Computed values

tetragonal GaSnMoO6 [P42nm] / r²SCAN+U / vibrational free energy (50 K) 72 meV/atom / vibrational free energy (100 K) 71 meV/atom / vibrational free energy (200 K) 64 meV/atom / vibrational free energy (298 K) 51 meV/atom / vibrational free energy (600 K) -27 meV/atom / vibrational free energy (1000 K) -184 meV/atom
schafarzikite-type MgSb2O4 / DFT (r2SCAN) / rms displacement at 298 K (Mg, c) 0.075 Å / rms displacement at 298 K (Mg, perpendicular to c) 0.097 Å / rms displacement at 298 K (Sb, c) 0.091 Å / rms displacement at 298 K (Sb, perpendicular to c) 0.096 Å / rms displacement at 298 K (O, c) 0.086 Å / rms displacement at 298 K (O, perpendicular to c) 0.118 Å
hexagonal W7MoSe16 [P-6m2] / r²SCAN+rVV10 and r²SCAN (remark: signs depend on the cell's orientation) / piezoelectric strain coefficient (d22) -0.1 pC/N
monoclinic Ag2MgP2S6 [C2/c], at T = 300 K / r²SCAN+rVV10 / cubic forces at classical thermal displacements percent of harmonic 18 / four phonon percent of heat carrying phonons scattering 29 / tunnelling percent of conductivity 13
trigonal Ba3CaGe2O6 [P-3m1] / DFT (r2SCAN) (remark: has imaginary modes) / most imaginary phonon frequency -27 cm-1 / highest phonon frequency 718 cm-1
hexagonal YNi3AuB [P6/mmm] / DFT (r2SCAN) / highest phonon frequency 638 cm-1 / mean phonon frequency 228 cm-1 / Debye temperature of the mean phonon frequency 438 K / widest phonon gap 190 cm-1 / zero point energy 42.5 meV/atom / isochoric specific heat at 298 K 0.279 J/(g K)
YCo4B [P6/mmm] / DFT (r2SCAN) / mean phonon frequency (Y) 145 cm-1 / mean phonon frequency (Co) 201 cm-1 / mean phonon frequency (B) 503 cm-1
hexagonal zinc(II) oxide [P63mc] / DFT (r2SCAN) / highest polar longitudinal frequency 562 cm-1; vs experiment: ZnO (wurtzite, P63mc): zone-centre LO phonon = 575 cm⁻¹ (single crystal, 298 K, A1, Raman scattering)